A surface Si atom (bonded to 4 Ni and Si, and to S of the adsorbate; level with the adsorbate-free surface's top heavy atom) beside intact adsorbed COS on pristine (010) facet of Pnma NiSi (smallest lattice constant b) (θ = 0.89 nm⁻²) was studied in r2SCAN+rVV10 (remark: the thin slab distorts; the surface is metastable, as it has a lower form), where its shortest Si–Ni bond length equals 2.24 Å, its maximum Si–Ni bond length equals 2.38 Å, its r(Si-Si) equals 2.58 Å and its length of the Si-S bond to the adsorbed species equals 2.33 Å.